{"formula": "Lu2BaO4", "sg": "Cmcm, no. 63", "xc": "HSE", "calculated band gap [eV]": 4.42}
{"formula": "Cs2Be2S3O12", "sg": "P1, no. 1", "xc": "r²SCAN", "calculated band gap [eV]": 6.21}
{"formula": "BiBF6", "sg": "P4/nmm, no. 129", "xc": "r²SCAN", "calculated band gap [eV]": 4.64}
{"formula": "AuCa6N3Br2", "sg": "P-3m1, no. 164", "xc": "HSE", "calculated band gap [eV]": 1.60}
{"formula": "Gd2AsTe", "sg": "I4_1/amd, no. 141", "xc": "r²SCAN", "calculated band gap [eV]": 0.00}
{"formula": "ZnBa2F6", "sg": "I4/mmm, no. 139", "xc": "HSE", "calculated band gap [eV]": 7.27}
{"formula": "K2S3", "sg": "Cmc2_1, no. 36", "xc": "r²SCAN", "calculated band gap [eV]": 1.59}
{"formula": "BeRbSb", "sg": "P6_3/mmc, no. 194", "xc": "r2SCAN+rVV10", "calculated band gap [eV]": 0.87}
{"formula": "Hf2Sn2S5", "sg": "C2/m", "xc": "r2SCAN+rVV10", "calculated band gap [eV]": 0.00}
{"formula": "MgCN2", "sg": "Pnma, no. 62", "xc": "r²SCAN", "calculated band gap [eV]": 4.91}
{"formula": "BeLiSb", "sg": "P6_3mc, no. 186", "xc": "HSEsol", "calculated band gap [eV]": 1.25}
{"formula": "PrSbTe", "sg": "I4/mmm", "xc": "GGA-PBE", "remark": "4f levels left out", "calculated band gap [eV]": 0.00}